monoclinic HfZr₅N₆ [C2/m] by r²SCAN → interband ε2 at 0.5 eV 37, interband ε2 at 0.75 eV 9.8, interband ε2 at 1 eV 4.0, interband ε2 at 1.25 eV 2.1, interband ε2 at 1.5 eV 1.3, interband ε2 at 2 eV 0.72
V2PdC [P63/mmc] by r²SCAN → interband ε2 at 0.5 eV 66, interband ε2 at 0.75 eV 59, interband ε2 at 1 eV 41, interband ε2 at 1.25 eV 35, interband ε2 at 1.5 eV 35, interband ε2 at 2 eV 28
monoclinic KTaCl₆ [C2/c] by r2SCAN+rVV10 → hole effective mass perpendicular to the bc plane 3.5 m₀, c-axis hole effective mass 6.8 m₀, hole effective mass along [010] 7.9 m₀
orthorhombic MgNiO₃ [Pnma] by r2SCAN+SOC → spin splitting of the valence band 0.00 meV, coefficient α of the SOC-induced valence-band spin splitting 0.00 eV Å, energy separation of the spin-split conduction bands 0.00 meV, conduction-band spin-splitting constant α 0.00 eV Å
monoclinic NpP₂O₆F₂ [C2/m] by r2SCAN+rVV10 → hole density-of-states effective mass 3.8 m₀, hole effective density of states (Nv) at 300 K 1.8e+20 cm⁻³, VB1–VB2 splitting in the spin channel of the VBM 0.17 eV
orthorhombic BaSrAgGe₃ [Fmmm] by r²SCAN → 5p-projected electron count per Ba site in the occupied bands 6.0, occupied Ba 5p band center relative to the Fermi level -13.64 eV, 4d-projected electron count per Ag site in the occupied bands 9.8, occupied Ag 4d band center relative to the Fermi level -5.37 eV, 4s-projected electron count per Ge site in the occupied bands 1.5, occupied Ge 4s band center relative to the Fermi level -8.66 eV
tetragonal SrNiGe₂Si [I4mm] by r²SCAN → average volume per atom 18.3 Å³ per atom
MnFeZn6 [P4/mmm] by r²SCAN → avg. Bader charge (Mn) 0.44 e, avg. Bader charge (Fe) 0.12 e, avg. Bader charge (Zn) -0.09 e
tetragonal Sc₁₂In₃Sn [P4/mmm] by r²SCAN → Fermi-level DOS including spin-orbit effects 0.69 per eV per atom
HfW3Fe8 [P3m1] by r²SCAN → magnitude of the Hf spin magnetic moment with spin-orbit coupling 0.25 Bohr magnetons, net μ_spin (SOC) 19.64 μB per formula unit
monoclinic NiPd₃Te₈ [C2/m] by r2SCAN+rVV10 → reflectivity (450 nm) 70 %, reflectivity (550 nm) 75 %, reflectivity (633 nm) 76 %, reflectivity (650 nm) 76 %
MnRh5Pt6 [Immm] by r²SCAN → average volume per atom 14.5 Å³ per atom